| Formula | Symmetry | Case | Theory | Result |
|---|---|---|---|---|
| Cs6OSe2 | P-3m1 | at 1.5 GPa | LDA | mean electron effective mass 0.45 m_e |
| monoclinic Sn2BiScSe2S3 | Cm | biaxial ε∥ = +1.2%, (001) plane | HSE06 | calculated smallest direct gap 1.134 eV |